Simulation summary

ordered Hf₁.₅Zr₀.₅Sn in P-4m2 was studied in vdW-DF3-opt1, where its density of electronic states g(E) within roughly 0.2 eV on either side of the Fermi level equals 0.719 states/eV per atom.
Within r²SCAN, Zn₄TaPN₆ in Cm (remark: without LO-TO splitting) is found to have a highest Γ-point phonon frequency of 901 cm⁻¹.
wurtzite CdSe in P63mc (-2.25% uniaxial strain along [11-20], other dimensions held) was studied in r²SCAN, where its strain energy equals 3.896 meV/atom and its σ_uniaxial (tensile > 0) equals -1.689 GPa.
NbNS in Immm was studied in BEEF-vdW, where its volume per atom equals 14.7 Å^3/atom.
Within r²SCAN, BeMg2CdTe4 in P-42m is found to have a D_calc of 4.550 g/cm^3, a mean distance to the closest neighbouring atom of 2.614 angstrom, an a-axis lattice constant of 6.281 angstrom, a unit cell dimension c of 6.296 angstrom, an avg. distance from Cd to its 4 NNs of 2.831 angstrom and an avg. distance from Mg to its 4 NNs of 2.790 angstrom.
Y₂Zn₆Mg in P-3m1 was studied in GGA-PBEsol, where its density of electronic states g(E) within roughly 0.2 eV on either side of the Fermi level equals 0.689 states/eV per atom, its second-order elastic constant C11 equals 90.82 GPa, its second-order elastic constant C12 equals 59.06 GPa, its second-order elastic constant C13 equals 63.79 GPa, its second-order elastic constant C33 equals 107.5 GPa and its second-order elastic constant C44 equals 23.66 GPa.
Mg₂AgAu₄ in I4/mmm was studied in PET-OMat-S (machine-learned potential), where its lowest Γ-point phonon frequency excluding acoustic modes (imaginary reported as negative) equals 35.84 cm⁻¹.
Tl₂ZnSiTe₄ in I-42m was studied in r²SCAN, where its a-axis lattice constant equals 8.573 angstrom, its unit cell dimension c equals 6.825 angstrom, its D_calc equals 6.705 g/cm^3, its mean distance to the closest neighbouring atom equals 2.777 angstrom and its avg. distance from Tl to its 10 NNs equals 3.591 angstrom.
Within HSE, Nb3V2Cr in Cmmm (+1.2% biaxial strain in the (001) plane) is found to have a density of electronic states g(E) within roughly 0.2 eV on either side of the Fermi level of 0.863 states/eV per atom, a strain energy of 3.770 meV/atom and an average in-plane stress (σxx + σyy)/2 (tensile > 0) of 3.074 GPa.
Within EAM (force field), WTi2Pt in P4/mmm is found to have a lowest Γ-point phonon frequency excluding acoustic modes (imaginary reported as negative) of 66.22 cm⁻¹.
Ta₃NbMo₃Pt in Pmmm was studied in r2SCAN+D3(BJ)-ATM, where its volume per atom equals 16.5 Å^3/atom.
Within Stillinger-Weber (force field), Cd₃Hg₂S₄Te in Imm2 is found to have a volume per atom of 26.5 Å^3/atom.